Calculated properties

At the G₀W₀@PBE level, cesium silver antimony chloride double perovskite (geometry from r2SCAN plus rVV10 nonlocal correlation) shows a computed min. direct gap of 3.76 eV.
According to r2SCAN+SOC, Co2Se in Cmcm, no. 63 has an orbital moment μ_L of Se for spins parallel to the a axis of 0.006 Bohr magnetons.
According to r2SCAN+rVV10 shifted to the HSE06 gap, FrBrCl in I4/mmm has a constringence of 7.0.
According to r²SCAN, Sc3Mg2Ir in Cmmm, no. 65 has an EFG V_zz (Ir) of 6.71 ×10²¹ V/m², an iridium electric field gradient (EFG) asymmetry parameter of 0.18, an unsigned quadrupole coupling constant (QCC) of Ir of 132 MHz and a highest-frequency Ir NQR line of 66.6 MHz.
At the r2SCAN+rVV10 with HSE06 band edges level, an orthorhombic ZnAs(100)/cubic Bi4Ge3O12(100) junction shows a valence band offset (film relative to the substrate) of 2.37 eV and a conduction band offset (film relative to the substrate) of -1.17 eV.
At the r2SCAN+SOC level, Mn5Ge3 in P63/mcm, no. 193 shows a MAE per unit volume of -0.18 MJ/m³ and a magnetocrystalline energy of -0.025 meV per magnetic atom. When it is measured, the magnetic anisotropy constant is 0.12 MJ/m³ (D8_8, 298 K).
According to HSE06+SOC, holes in Ge3As2Te6 in R3m has a thermopower at 300 K for a doping level of 1e+18 cm⁻³ of 46 uV/K, a thermopower at 300 K for a doping level of 1e+19 cm⁻³ of 47 uV/K, a thermopower at 300 K for a doping level of 1e+20 cm⁻³ of 45 uV/K and a thermopower at 300 K for a doping level of 1e+21 cm⁻³ of 7 uV/K.
According to r²SCAN, BeGeAsP in I212121, no. 24 has an RMS atomic displacement (Be, a axis, 298 K) of 0.089 Å, a root-mean-square displacement of beryllium atoms along b at 298 K of 0.088 Å, a Be c-axis RMS displacement at 298 K of 0.088 Å, an RMS atomic displacement (Ge, a axis, 298 K) of 0.075 Å, a root-mean-square displacement of germanium atoms along b at 298 K of 0.075 Å and a Ge c-axis RMS displacement at 298 K of 0.074 Å.